compound  symmetry  system  method  remark  result
Ti2RuZn  P4/mmm  +2% uniaxial strain along [001]  PET-OMAD-S (machine-learned potential)  -  E(ε) − E(0) 2.353 meV atom⁻¹; axial stress under uniaxial loading (tensile positive) 2.583 GPa
Cu3PSe4  P-43m  -  TPSS  -  formation energy -0.04 eV per atom
ZrTe  P4/nmm  -  PET-OMat-S (machine-learned potential)  without LO-TO splitting  highest Γ-point phonon frequency 198 cm-1
Pt2CuGa  P4/mmm  -  OFR2  -  formation energy -0.48 eV per atom
WGeSi  Cmmm  -  HSE  without LO-TO splitting  highest Γ-point phonon frequency 414 cm-1
Au<sub>4</sub>Al  I4/m  -  GGA-PBEsol  -  mean density of states in a window of roughly ±0.4 eV centred on E<sub>F</sub> 0.283 states/eV per atom
K3In2GaO6  C2/m  -  GGA-PBEsol  doubtful  hole eff. mass (directional harmonic avg.) 1.689 mₑ
Cu<sub>2</sub>HgGeSTe<sub>2</sub>Se  Cm  same cell size and shape as Cu<sub>2</sub>HgSiSTe<sub>2</sub>Se  r²SCAN  -  wavenumber of the lowest-lying optical phonon at the Brillouin zone centre (negative if imaginary) 22.98 cm-1
Y<sub>6</sub>Ge<sub>3</sub>Se<sub>2</sub>S  C2/m  +1.5% (001) biaxial strain, out-of-plane dimension fixed  r²SCAN  -  wavenumber of the lowest-lying optical phonon at the Brillouin zone centre (negative if imaginary) 103.4 cm-1
LaCo2Al2B  P4/mmm  -  GGA-PBEsol  -  S-wave velocity of the polycrystalline material 3.622 km/s; elastic-constant Debye temperature T<sub>D</sub> 486.5 K
Zr<sub>3</sub>TiAg<sub>4</sub>In<sub>4</sub>  P-43m  -  PET-MAD-S 1.6 (machine-learned potential)  -  B<sub>0</sub> 88 GPa
SnSi3Ge6  Cm  +3.38% shear strain between [010] and [100]  r²SCAN+rVV10  -  E(ε) − E(0) 3.474 meV atom⁻¹; tangential stress 1.444 GPa
In<sub>5</sub>GaP<sub>5</sub>As  P3m1  biaxial ε<sub>∥</sub> = -2%, (11-20) plane  DFT-LDA  doubtful: the gap is so narrow that the bands may be crossed or inverted  calculated E<sub>g</sub> 0.13 eV
In4GaPAs4  R3m  -  r²SCAN  -  formation energy -0.39 eV per atom
Cu<sub>2</sub>ZnSnS<sub>2</sub>Se<sub>2</sub>  Fmm2  -  MACE-MPA-0 (machine-learned potential)  -  cell volume per atom 22.1 A^3/atom
Ruddlesden-Popper Ba<sub>2</sub>SnO<sub>4</sub>  I4/mmm  biaxial ε<sub>∥</sub> = +0.8%, (001) plane  PET-OMat-S (machine-learned potential)  -  E(ε) − E(0) 1.124 meV atom⁻¹; mean in-plane stress (negative in compression) 1.305 GPa